amorphous Si66Zr19La15 oxynitride with 35% N was studied in r²SCAN (remark: a learned potential made the glass), where its static dielectric constant equals 12.4.
amorphous Si0.87Al0.08B0.05O0.85N0.72 was studied in r²SCAN+rVV10 (remark: a learned potential made the glass), where its density equals 2.677 g/cm³, its Young's modulus equals 149 GPa, its mean coordination of the cations equals 3.93, its mean bond length equals 1.684 Å and its formation energy equals -1.98 eV/atom.
amorphous (Al2O3)0.286(HfO2)0.496(La2O3)0.218 was studied in r²SCAN (remark: a learned potential made the glass), where its static dielectric constant equals 17.3.
Within r²SCAN with HSE06's shift, amorphous SnO2–Al2O3–In2O3–ZnO (84.6 mol% SnO2, 5.5 mol% Al2O3, 4.4 mol% In2O3, 5.5 mol% ZnO) (remark: a learned potential made the glass) is found to have a calculated Tauc gap of 2.39 eV and a refractive index at 633 nm of 2.049.
amorphous (In2O3)0.406(SnO2)0.275(ZnO)0.275(Ga2O3)0.043 was studied in r²SCAN with HSE06's shift (remark: a learned potential made the glass), where its refractive index at 633 nm equals 2.103.
Within r²SCAN+rVV10, amorphous (Nb2O5)0.222(Ta2O5)0.044(TeO2)0.734 (remark: a learned potential made the glass) is found to have a density of 5.382 g/cm³, a Young's modulus of 64.5 GPa, a mean coordination of the cations of 4.73, a mean bond length of 1.964 Å and a formation energy of -1.91 eV/atom.
Within r²SCAN with HSE06's shift, amorphous Si54C28H9N9 at 2.366 g/cm³ (remark: a learned potential made the glass; this method failed a lab check: refractive index) is found to have a refractive index at 633 nm of 2.952.
amorphous Ge26In13Te61 was studied in r²SCAN (remark: a learned potential made the glass), where its static dielectric constant equals 25.7.
amorphous C93H7 at 2.408 g/cm³ was studied in r²SCAN+rVV10 (remark: a learned potential made the glass), where its Young's modulus equals 317 GPa, its mean coordination equals 3.21, its mean bond length equals 1.447 Å, its formation energy equals 0.523 eV/atom and its pressure equals 4.7 GPa.
Within r²SCAN with HSE06's shift, amorphous In2O3–SiO2–SnO2 (72.4 mol% In2O3, 17.2 mol% SiO2, 10.3 mol% SnO2) (remark: a learned potential made the glass) is found to have a refractive index at 633 nm of 2.059.
Within r²SCAN, amorphous Ge17Si15As8Se60 (at.%) (remark: a learned potential made the glass) is found to have a static dielectric constant of 8.37.
amorphous (SnO2)0.4(ZnO)0.37(MgO)0.23 was studied in r²SCAN+rVV10 (remark: a learned potential made the glass), where its density equals 5.703 g/cm³, its Young's modulus equals 117 GPa, its mean coordination of the cations equals 5.10, its mean bond length equals 2.040 Å and its formation energy equals -1.93 eV/atom.
Within r²SCAN, amorphous (La2O3)0.408(SrO)0.592 (remark: a learned potential made the glass) is found to have a static dielectric constant of 22.2.
amorphous WO3/Ga2O3-doped SnO2 (12.1 mol% WO3 and 9.9 mol% Ga2O3) was studied in r²SCAN+rVV10 (remark: a learned potential made the glass), where its density equals 6.503 g/cm³, its Young's modulus equals 122 GPa, its mean coordination of the cations equals 5.67, its mean bond length equals 2.024 Å and its formation energy equals -1.84 eV/atom.
Within r²SCAN, amorphous Si0.92Zr0.08O1.53N0.31 (remark: a learned potential made the glass) is found to have a static dielectric constant of 5.36.
Within r²SCAN with HSE06's shift, amorphous Si72Al28 oxynitride with 24% N (remark: a learned potential made the glass) is found to have a calculated Tauc gap of 5.70 eV and a refractive index at 633 nm of 1.654.